Simulation summary

| Crystal | Space group | Case | Theory | Energy of formation [eV] |
|---|---|---|---|---|
| Au2 La1 Zn4 | P4₂/mnm | point defect Vac_Zn×, under zinc-rich conditions | r2SCAN | 0.79 |
| NaSn3Se6 | C2/m | neutral Se vacancy, Se-rich | r2SCAN | 1.16 |
| Cr3Si-type Mo₃Al | - | point defect Vac_Mo×, under molybdenum-rich conditions | r2SCAN | 3.54 |
| S2 Sc3 Si1 | Cmcm | point defect Vac_S×, under sulfur-rich conditions | r2SCAN | 4.40 |